First-principles data

| formula | space group | system | method | result |
|---|---|---|---|---|
| Sn3Ca | Pm-3m | - | PBEsol with spin–orbit coupling | resistivity ρ at 300 K 22.0 uOhm cm |
| Ir2LaGeSi | I4mm | - | r²SCAN | high-energy cut-off of the phonon spectrum 48 meV |
| Ba2Si | Fm-3m | - | r²SCAN | root-mean-square displacement of Ba along one axis at 0 K 0.046 Å; root-mean-square displacement of Si along one axis at 0 K 0.063 Å |
| BiBa3NaO6 | R-3c | conduction-band electrons | r2SCAN with spin–orbit coupling | S (900 K, doping 1e+18 cm⁻³) -576 μV/K; S (900 K, doping 1e+19 cm⁻³) -379 μV/K; S (900 K, doping 1e+20 cm⁻³) -193 μV/K; S (900 K, doping 1e+21 cm⁻³) -56 μV/K |
| Ca2NF | Fd-3m | - | r²SCAN | ε(0) 17.0 |
| rock-salt GdP | - | - | r²SCAN | root-mean-square displacement of Gd along one axis at 0 K 0.033 Å; root-mean-square displacement of P along one axis at 0 K 0.048 Å |
| Mn3Fe4V6O24 | P-1 | - | r2SCAN+U and HSE06 | ε(0) 13.8 |
| scheelite-type CrSrO4 | - | calculated at 300 K | r²SCAN | median MFP of heat-carrying phonons 7.8 nm; median heat-carrier speed 2.4 km s⁻¹; median τ_ph (heat carriers) 3.1 ps |